DFT results

formula & symmetry & functional & V/N [Å³ per atom] \\
\hline
Ag2CaO2 & C2/c & MACE-MPA-0 (machine-learned potential) & 18.9 \\